RPBE at r2SCAN's lattice run on monoclinic hafnium oxide, substitutional silicon impurity at the hafnium site complexed with an oxygen self-interstitial (Si_Hf–O_i), charge -2, at a 3-fold site of O, C1 symmetry, local vibrational mode: the 2nd highest of 3 (remark: its lab check passed, but had no case like this) finished: ν_harm = 881 cm-1